Calculations on VNbSc2O7 (Cm) with LDA (remark: doubtful: it includes the strain energy of another functional's geometry) yield a heat of formation of -3.25 eV atom⁻¹.
With LDA, we obtain for Zn2Ti3Si (P4/mmm) a heat of formation of -0.37 eV atom⁻¹.
Calculations on ZrAg3NaSe4 (P-43m) with r²SCAN yield a heat of formation of -0.83 eV atom⁻¹.
Calculations on CdTi3 (P63/mmc) with r²SCAN yield a heat of formation of 0.05 eV atom⁻¹.